Calculations on hexagonal Zr3In (P63/mmc) with PBEsol yield an elastic modulus C33 of 194.8 GPa, an elastic modulus C44 of 39.03 GPa, a Poisson's ratio from the Hill-averaged bulk and shear moduli of 0.319, a polycrystalline longitudinal sound velocity of 4.665 km/s, a shear sound speed (polycrystalline) of 2.403 km/s and a Debye characteristic temperature from elastic data of 287.6 K.

Calculations on tetragonal Nb2Zn (I4/mcm) with PBEsol yield an elastic modulus C33 of 266.7 GPa, an elastic modulus C44 of 119.8 GPa, an isotropically averaged Drude plasma energy of 3.928 eV, an ab-plane unscreened plasma frequency of 3.504 eV, a free-carrier plasma energy in the c direction of 4.661 eV and a mean ρ0 × λ over crystal directions of 11.70 10⁻¹⁶ Ω m².

Calculations on tetragonal LaRuZnB2 (I-4m2) with HSE06 yield an elastic modulus C33 of 172.6 GPa, an elastic modulus C44 of 57.78 GPa, a Poisson's ratio from the Hill-averaged bulk and shear moduli of 0.258, a polycrystalline longitudinal sound velocity of 5.424 km/s, a shear sound speed (polycrystalline) of 3.096 km/s and a Debye characteristic temperature from elastic data of 416.3 K.

Calculations on tetragonal CaTiNbIr2 (I-4m2) with PBEsol yield an elastic modulus C33 of 223.5 GPa, an elastic modulus C44 of 42.46 GPa, an isotropically averaged Drude plasma energy of 3.248 eV, an ab-plane unscreened plasma frequency of 3.220 eV, a free-carrier plasma energy in the c direction of 3.303 eV and a mean ρ0 × λ over crystal directions of 17.52 10⁻¹⁶ Ω m².

Calculations on hexagonal Hf2CuC (P63/mmc) with PBEsol yield an elastic modulus C33 of 202.6 GPa, an elastic modulus C44 of 26.62 GPa, a Poisson's ratio from the Hill-averaged bulk and shear moduli of 0.353, a polycrystalline longitudinal sound velocity of 4.279 km/s, a shear sound speed (polycrystalline) of 2.037 km/s and a Debye characteristic temperature from elastic data of 276.5 K.

With PBEsol, we obtain for LaHf2Ni (P4/mmm) an elastic modulus C33 of 107.4 GPa, an elastic modulus C44 of 39.81 GPa, an isotropically averaged Drude plasma energy of 4.009 eV, an ab-plane unscreened plasma frequency of 4.052 eV, a free-carrier plasma energy in the c direction of 3.921 eV and a mean ρ0 × λ over crystal directions of 12.92 10⁻¹⁶ Ω m².

Calculations on rhombohedral K5NCl2 (R-3m) with PBEsol yield an elastic modulus C33 of 17.14 GPa, an elastic modulus C44 of 10.62 GPa, a Poisson's ratio from the Hill-averaged bulk and shear moduli of 0.289, a polycrystalline longitudinal sound velocity of 3.574 km/s, a shear sound speed (polycrystalline) of 1.946 km/s and a Debye characteristic temperature from elastic data of 207.9 K.

Calculations on trigonal HfZrS3Te (P3m1) with rVV10 yield an elastic modulus C33 of 41.26 GPa, an elastic modulus C44 of 7.22 GPa and a Poisson's ratio from the Hill-averaged bulk and shear moduli of 0.271.

With PBEsol, we obtain for YNiHgGe2 (I-4m2) an elastic modulus C33 of 160.7 GPa, an elastic modulus C44 of 24.06 GPa, a Poisson's ratio from the Hill-averaged bulk and shear moduli of 0.367, a polycrystalline longitudinal sound velocity of 3.981 km/s, a shear sound speed (polycrystalline) of 1.823 km/s and a Debye characteristic temperature from elastic data of 232.7 K.

Calculations on tetragonal HfTiSi (I4/mmm) with PBEsol yield an elastic modulus C33 of 315.5 GPa, an elastic modulus C44 of 97.26 GPa, an ab-plane unscreened plasma frequency of 4.190 eV, a mean ρ0 × λ over crystal directions of 10.30 10⁻¹⁶ Ω m², an ab-plane ρ × λ of 10.21 10⁻¹⁶ Ω m² and a product of resistivity and electron mean free path along the c direction of 10.49 10⁻¹⁶ Ω m².

Calculations on rhombohedral Sr2BN2H (R-3m) with PBEsol yield an elastic modulus C33 of 45.15 GPa, an elastic modulus C44 of 10.73 GPa, a Poisson's ratio from the Hill-averaged bulk and shear moduli of 0.344, a polycrystalline longitudinal sound velocity of 4.257 km/s, a shear sound speed (polycrystalline) of 2.074 km/s and a Debye characteristic temperature from elastic data of 264.1 K.

With HSE06, we obtain for La2BiSb (P4/mmm) an elastic modulus C33 of 131.4 GPa, an elastic modulus C44 of 21.16 GPa, a Poisson's ratio from the Hill-averaged bulk and shear moduli of 0.252, a polycrystalline longitudinal sound velocity of 3.695 km/s, a shear sound speed (polycrystalline) of 2.128 km/s and a Debye characteristic temperature from elastic data of 213.8 K.

With PBEsol, we obtain for rhombohedral Ca3MoO6 (R-3) an elastic modulus C33 of 158.1 GPa, an elastic modulus C44 of 45.36 GPa, a Poisson's ratio from the Hill-averaged bulk and shear moduli of 0.310, a polycrystalline longitudinal sound velocity of 6.915 km/s, a shear sound speed (polycrystalline) of 3.626 km/s and a Debye characteristic temperature from elastic data of 505.9 K.

With PBEsol, we obtain for tetragonal LaNiSn (P4/nmm) an elastic modulus C33 of 90.85 GPa, an elastic modulus C44 of 5.69 GPa, an isotropically averaged Drude plasma energy of 4.164 eV, an ab-plane unscreened plasma frequency of 4.447 eV, a free-carrier plasma energy in the c direction of 3.528 eV and a mean ρ0 × λ over crystal directions of 14.26 10⁻¹⁶ Ω m².

Calculations on hexagonal Sc3GaC (P63/mmc) with PBEsol yield an elastic modulus C33 of 115.5 GPa, an elastic modulus C44 of 26.31 GPa, a Poisson's ratio from the Hill-averaged bulk and shear moduli of 0.245, a polycrystalline longitudinal sound velocity of 5.736 km/s, a shear sound speed (polycrystalline) of 3.332 km/s and a Debye characteristic temperature from elastic data of 424.2 K.

Calculations on trigonal Sc3Sb2Te (P-3m1) with PBEsol yield an elastic modulus C33 of 104.0 GPa, an elastic modulus C44 of 58.09 GPa, an isotropically averaged Drude plasma energy of 3.643 eV, an ab-plane unscreened plasma frequency of 3.769 eV, a free-carrier plasma energy in the c direction of 3.375 eV and a mean ρ0 × λ over crystal directions of 22.23 10⁻¹⁶ Ω m².

With PBEsol, we obtain for trigonal Ba3PbZr2O9 (P-3m1) an elastic modulus C33 of 249.5 GPa, an elastic modulus C44 of 90.69 GPa, a Poisson's ratio from the Hill-averaged bulk and shear moduli of 0.262, a polycrystalline longitudinal sound velocity of 6.098 km/s, a shear sound speed (polycrystalline) of 3.463 km/s and a Debye characteristic temperature from elastic data of 465.8 K.

Calculations on tetragonal Ru2CoAl3 (P4/mmm) with PBEsol yield an elastic modulus C33 of 340.2 GPa, an elastic modulus C44 of 131.7 GPa, a Poisson's ratio from the Hill-averaged bulk and shear moduli of 0.269, a polycrystalline longitudinal sound velocity of 6.926 km/s, a shear sound speed (polycrystalline) of 3.895 km/s and a Debye characteristic temperature from elastic data of 554.4 K.

With PBEsol, we obtain for hexagonal MgNb2B6 (P6/mmm) an elastic modulus C33 of 463.9 GPa, an elastic modulus C44 of 234.4 GPa, a Poisson's ratio from the Hill-averaged bulk and shear moduli of 0.144, a polycrystalline longitudinal sound velocity of 10.08 km/s, a shear sound speed (polycrystalline) of 6.501 km/s and a Debye characteristic temperature from elastic data of 1019 K.

With PBEsol, we obtain for tetragonal Hf2Sn2O (P4/mmm) an elastic modulus C33 of 337.4 GPa, an elastic modulus C44 of 31.69 GPa, a Poisson's ratio from the Hill-averaged bulk and shear moduli of 0.348, a polycrystalline longitudinal sound velocity of 3.944 km/s, a shear sound speed (polycrystalline) of 1.905 km/s and a Debye characteristic temperature from elastic data of 238.3 K.

Calculations on RhAg2Zn4 (I4/mmm) with PBEsol yield an elastic modulus C33 of 159.9 GPa, an elastic modulus C44 of 67.11 GPa, a Poisson's ratio from the Hill-averaged bulk and shear moduli of 0.317, a polycrystalline longitudinal sound velocity of 4.649 km/s, a shear sound speed (polycrystalline) of 2.407 km/s and a Debye characteristic temperature from elastic data of 320.5 K.

With PBEsol, we obtain for tetragonal Cu2In2SnSb (P-4m2) an elastic modulus C33 of 108.3 GPa, an elastic modulus C44 of 11.35 GPa, an isotropically averaged Drude plasma energy of 6.567 eV, an ab-plane unscreened plasma frequency of 6.484 eV, a free-carrier plasma energy in the c direction of 6.731 eV and a mean ρ0 × λ over crystal directions of 12.50 10⁻¹⁶ Ω m².

With PBEsol, we obtain for AuZn5 (P-62m) an elastic modulus C33 of 162.8 GPa, an elastic modulus C44 of 52.73 GPa, a Poisson's ratio from the Hill-averaged bulk and shear moduli of 0.298, a polycrystalline longitudinal sound velocity of 4.264 km/s, a shear sound speed (polycrystalline) of 2.289 km/s and a Debye characteristic temperature from elastic data of 313.5 K.

With HSE06, we obtain for tetragonal LaPd5P (P4/mmm) an elastic modulus C33 of 203.8 GPa, an elastic modulus C44 of 12.39 GPa, a Poisson's ratio from the Hill-averaged bulk and shear moduli of 0.404, a polycrystalline longitudinal sound velocity of 4.196 km/s, a shear sound speed (polycrystalline) of 1.682 km/s and a Debye characteristic temperature from elastic data of 220.3 K.